Computed values

Mo₄AlSnC₂ [P-6m2, #187] was studied in PET-OMAD-S (machine-learned potential), where its lowest zone-center optical phonon frequency (negative if imaginary) equals 58.58 cm⁻¹.